crystal, symmetry, case, theory, result, measured
SnGe6Si, I-42m, -, "the study of doping limits (r2SCAN, against HSE06's band edges)", p-type doping limit above the VBM -1.47 eV; n-type doping limit (E_CBM − EF) -0.74 eV, -
Pt₅Cu intermetallic, I4/mmm, (114) surface, r2SCAN, γ_surf 1.79 J m-2, -
Na₃As (sodium arsenide), P6₃/mmc, -, r2SCAN+rVV10, ρ 2.45 g/cc; ΔE vs. competing phases -240 meV per atom; cohesive energy of the solid 2.16 eV atom⁻¹, density 2.37 g/cm³ (X-ray density)
MgCO₃, Pnma, -, DD-RSH-CAM, bandgap calculated with the DD-RSH-CAM functional 9.63 eV, -
MnCo₆Al₅ intermetallic, P3̄m1, -, r2SCAN, cell volume per atom 11.4 A^3/atom, -
CuMn₂GaO₆ (copper manganese gallium oxide), C2/c, -, r2SCAN+U, ρ 5.04 g/cc; ΔE vs. competing phases 59 meV per atom, -
ThAgPO, P4/nmm, -, r2SCAN, electronic part of the relative permittivity at the r²SCAN level 12.83, -
Ta₄PtZn₂ intermetallic, P6₂22, -, r2SCAN, ρ 15.39 g/cc; ΔE vs. competing phases 55 meV per atom; cohesive energy of the solid 6.05 eV atom⁻¹; total DOS at the Fermi energy 0.66 per eV per atom, -